## AcFBrI, neutral I-on-Br antisite in a sheet, 36-atom cell
DFT-PBEsol results
remark: doubtful
E_vac − E_CBM: 3.10 eV